When the (001) surface of Li3Ba2NbN4 [C2/c] (19.1 Å film) is calculated with PBEsol, the E_vac − E_VBM is 3.13 eV.

We ran PBEsol on the (1 0 0) surface plane of ordered In0.2Ga0.8As [#119] (8.1 Å film) and found that its E_vac − E_VBM is 4.88 eV.